DFT results

[r2SCAN+rVV10] initially bare Si(100), with buckled dimers (p(2×2)), after adsorbing 8.5 H per nm², 1.18 nm² cell (remark: a rebuilt layer, which a real surface needn't reach; this method missed its lab check on level shifts): shift of the vacuum level from the unmodified surface, relative to the potential deep in the slab = -0.41 eV
[RPBE//r2SCAN+rVV10] fluorine-modified α-Al2O3(0001) (2.9 O/nm² of the bare surface replaced, each by 2 F), lateral cell area of 1.37 nm²: shift of the vacuum level from the unmodified surface, relative to the potential deep in the slab = 0.90 eV
[HSE06//r2SCAN+rVV10] initially bare AlN(10-10), after adsorbing 4.3 F per nm², 0.93 nm² cell (remark: a rebuilt layer, which a real surface needn't reach): shift of the vacuum level from the unmodified surface, relative to the potential deep in the slab = 1.90 eV
[RPBE//r2SCAN+rVV10] Si0.5Ge0.5(100)-(2×1) with one H per dimer atom, after I substitution of 0.8 H per nm², lateral cell area of 1.23 nm² (remark: one random arrangement of the alloy; r2SCAN+rVV10 missed its lab check on level shifts): shift of the vacuum level from the unmodified surface, relative to the potential deep in the slab = 0.28 eV
[r2SCAN+rVV10] initially clean amorphous HfO2 with 0.8 O atoms per nm² each replaced by 2 Cl, lateral cell area of 1.20 nm² (remark: one patch of a glass that a learned potential made): shift of the vacuum level from the unmodified surface, relative to the potential deep in the slab = 0.50 eV
[rev-vdW-DF2//r2SCAN+rVV10] GaN(10-10) (initially clean) + 4.1 HF(ads) per nm², lateral cell area of 0.99 nm²: shift of the vacuum level from the unmodified surface, relative to the potential deep in the slab = 1.33 eV
[r2SCAN+rVV10] rearranged clean β-Si3N4(0001) following N → 3 F substitution at 2.7 sites/nm², lateral cell area of 1.50 nm² (remark: a rebuilt layer, which a real surface needn't reach; this coverage is unstable against its neighbours, or a lower structure was missed): shift of the vacuum level from the unmodified surface, relative to the potential deep in the slab = 0.84 eV
[r2SCAN+rVV10] structurally rearranged amorphous SiO2 carrying free OH groups after adsorbing 5.5 HCl molecules per square nanometer, lateral cell area of 1.45 nm² (remark: a rebuilt layer, which a real surface needn't reach; one patch of a glass that a learned potential made): shift of the vacuum level from the unmodified surface, relative to the potential deep in the slab = 0.32 eV
[r2SCAN+rVV10] a rearranged form of fluorinated wurtzite ZnO(10-10), with F, after adsorbing 1.5 HF per nm², 1.34 nm² cell (remark: a rebuilt layer, which a real surface needn't reach): shift of the vacuum level from the unmodified surface, relative to the potential deep in the slab = -0.28 eV
[RPBE//r2SCAN+rVV10] 4H-SiC(0001), with one H on each top Si atom, after adsorbing 6.1 HCl per nm², 0.98 nm² cell (remark: a rebuilt layer, which a real surface needn't reach; on the hexagonally stacked one of this polytype's two terraces; r2SCAN+rVV10 missed its lab check on level shifts): shift of the vacuum level from the unmodified surface, relative to the potential deep in the slab = 0.14 eV
[rev-vdW-DF2//r2SCAN+rVV10] hydroxylated anatase TiO2(001), with 4.7 terminal OH per nm², after adsorbing 6.2 HCl per nm², 1.28 nm² cell: shift of the vacuum level from the unmodified surface, relative to the potential deep in the slab = 0.19 eV
[HSE06//r2SCAN+rVV10] rearranged OH-terminated amorphous InGaZnO4 with 5.2 OH/nm² replaced by Cl, lateral cell area of 1.16 nm² (remark: a rebuilt layer, which a real surface needn't reach; one patch of a glass that a learned potential made): shift of the vacuum level from the unmodified surface, relative to the potential deep in the slab = 1.04 eV